Computed values

formula, space group, method, remark, enthalpy of mixing ΔH_mix from the F-43m end members YRhZn4 and YRhCd4 [meV atom⁻¹]
Cd2RhYZn2, "Imm2, No. 44", CAM-B3LYP, doubtful: the cell and its end members may not have kept one structure, 38.70